1. PbMnTeO6 in No. 149: DFT-PBE formation energy from the elements -1.3 eV/atom
2. FeBrCl2 in C2/m: r2SCAN+U+rVV10 formation energy from the elements -0.9 eV/atom